Simulation summary

With r²SCAN+rVV10, we obtain for triclinic C$_{28}$H$_{34}$N$_{4}$ (P-1, triclinic) a ΔE$_{f}$ of -0.1 eV/atom.
With DFT-r2SCAN, we obtain for hexagonal NaZn$_{4}$Sb$_{3}$ (P6$_{3}$/mmc, hexagonal) a ΔE$_{f}$ of -0.2 eV/atom.
Calculations on CrPd2Pt (I-4m2) with DFT-r2SCAN yield a ΔE$_{f}$ of -0.2 eV/atom.
With DFT-r2SCAN, we obtain for orthorhombic Cu$_{5}$Sb (Cmmm, orthorhombic) a ΔE$_{f}$ of 0.1 eV/atom.